DFT results

With r2SCAN, we obtain for a neutral missing boron atom (9-fold site) in TaRuB (Pmma) (pure-element reservoirs, 36-atom supercell) a formation energy E_f of 1.63 eV. With PBEsol, we obtain for a neutral missing carbon atom in Zr3AlC (Cmcm) (pure-element reservoirs, 30-atom supercell) a formation energy E_f of 2.64 eV. Calculations on a neutral O vacancy (3-fold site) in MgCoCuO4 (Imma) (28-atom cell, from the pure elements) with HSE06 (remark: doubtful: it includes the strain energy of another functional's geometry) yield a formation energy E_f of 2.32 eV. With TM, we obtain for a neutral helium interstitial defect in CrMnSb2O8 (Cmmm) (pure-element reservoirs, 24-atom supercell) (remark: not the ground state; doubtful: it includes the strain energy of another functional's geometry) a formation energy E_f of 1.43 eV. Calculations on neutral gold on the copper site in Pd2Au3Cu (C2/m) (pure-element reservoirs, 36-atom supercell) with r2SCAN yield a formation energy E_f of 0.22 eV. With PET-OMat-S+D3(BJ) (machine-learned potential), we obtain for a neutral argon interstitial defect in Cs2TaOCl5 (I4mm) (pure-element reservoirs, 36-atom supercell) a formation energy E_f of 0.91 eV. Calculations on a neutral oxygen self-interstitial in Hf3TiO8 (P-43m) (pure-element reservoirs, 24-atom supercell) with HSE06 (remark: doubtful: two programs disagree under PBEsol) yield a formation energy E_f of 2.46 eV. With HSE06, we obtain for a neutral missing oxygen atom (site 8 of 8) in HfTi2VO8 (Cm) (pure-element reservoirs, 36-atom supercell) a formation energy E_f of 2.91 eV.